crystal & functional & remark & Gibbs adsorption energy within the harmonic approximation at 200 °C and 10 Pa [eV] & Gibbs adsorption energy within the harmonic approximation at 300 °C and 10 Pa [eV] & Gibbs adsorption energy within the harmonic approximation at 400 °C and 10 Pa [eV] \\
\hline
MoOI₂_ads on molybdenum (111) & r2SCAN+rVV10//rev-vdW-DF2 & the same calculation in rev-vdW-DF2 missed its lab check on binding energies; a bond is so stretched that an adsorbate may be little more than its pieces & -6.21 & -5.90 & -5.60 \\